## Pb$_2$NCl (#115)
LDA results
average DOS within approximately ±0.2 eV of the Fermi level: 0.480 states/eV per atom
average Fermi velocity: 3.457 10⁵ m/s

## Ga2AlP3 (I-4m2)
HSE06@PBE results
theoretical energy band gap: 2.26 eV

## MgSnCSe (#160)
MACE-MPA-0 (machine-learned potential) results
average volume per atom: 22.0 Å³ per atom

## NbMoSe$_2$Te$_2$ (#187), P = 3 GPa
PBE+D3(BJ) results
change in cell volume: -5.544 %

## zirconium monosilicide (#225), fixed ZrAs cell
GGA-PBE results
B$_0$: 98 GPa

## hafnium dioxide, 2D sheet
HSE06 results
VBM depth below vacuum: 9.01 eV

## Tl2ZnTiS4 (C2/m)
PET-MAD-S 1.6 (machine-learned potential) results
G$_{Hill}$: 17.23 GPa
Hill Young's modulus E$_H$: 44.46 GPa
ν$_{VRH}$: 0.290
v$_L$ (polycrystal): 3.086 km s⁻¹
polycrystalline transverse sound velocity: 1.678 km s⁻¹
Debye temperature from elastic wave velocities: 198.7 K

## Hf$_2$ZrSiO$_8$ (#119)
GGA-PBEsol results
conduction-band effective mass: 0.57 m_e

## MgCuZn (Imma), -0.8% biaxial strain in the (001) plane
GGA-PBEsol results
distance from Mg to its farthest first-shell neighbor: 3.081 Å
strain component in the direction normal to (001): 0.615 %

## cesium tetraiodomercurate(II) (#4)
LDA results
theoretical energy band gap: 1.90 eV

## CdGeSe$_2$ (#140)
SevenNet-0 (machine-learned potential) results
remark: doubtful: it includes the strain energy of another functional's geometry
formation energy from the elements: -0.11 eV/atom

## Ti$_4$ZnPbC$_2$ (#187)
GGA-PBE results
formation energy from the elements: -0.59 eV/atom